DFT results

Crystal & System & Method & Remark & C-H distance in the transition state (breaking bond) [Å] & Magnitude of the transition state's imaginary frequency (rigid slab) [cm-1] & Net Bader charge on the adsorbate in the transition state [e] & Zero-point correction to the forward barrier [eV] \\
\hline
reaction Rh(MeCp)* → Rh(cyclo[C(CH2)CHCHCHCH])* + H* on Rh(211) precovered with 5.6 O per nm² & surface cell area 1.07 nm² & rev-vdW-DF2 & the search may have missed a lower arrangement of the layer & 1.55 & 628 & 0.37 & -0.15 \\
reaction chd* → cyclo[CH2CHCHCHCHCH]* + H* on Mo(110) precovered with 1.7 PhEt per nm² & 1.75 nm² cell, PhEt: ethylbenzene, chd: 1,3-cyclohexadiene & rev-vdW-DF2 & the layer rearranges into a higher form than its reference, and a lower one may exist; the search may have missed a lower arrangement of the layer & 1.50 & 869 & -1.11 & -0.12 \\